Computed values

Task: estimate the RPBE ΔSCF on r²SCAN+rVV10 geometries result for a surface Mo atom (bonded to 2 O and 10 Mo, and to Cl of the adsorbate; 1.1 Å below the adsorbate-free surface's top heavy atom) beside reacted SiHCl3 (split into Cl2HSi (on O) and Cl (on Mo)) on O-covered Mo(110) (0.50 ML, threefold sites, 2×1) (adsorbed at a surface density of 0.89 × 10¹⁴ per cm²) (remark: its lab check passed, but had no case like this; other products may be lower).
Answer: EB(Mo 3d5/2) (EF = 0, calibrated to one experimental line) 228.26 eV and Mo 3d5/2 binding energy shift relative to the substrate peak 0.36 eV